Calculated properties

Task: estimate the HSE06 on r2SCAN geometries result for an O atom (bonded to 3 In and 1 Ga; to 3 In without the defect; 3.04 Å from the defect) at an O vacancy holding one H (charge +1; as H on metal; the missing O was bonded to 3 Ga and 1 Zn; nearest metals Ga at 2.1 Å, Zn at 2.2 Å, Ga at 2.4 Å, Ga at 2.5 Å and Ga at 3.1 Å) in amorphous InGaZnO4 of low density (5.53 g/cm³) (remark: such values missed their lab check; a learned potential made the glass; the structure isn't a minimum in HSE06).
Answer: C_Q(¹⁷O) 2.32 MHz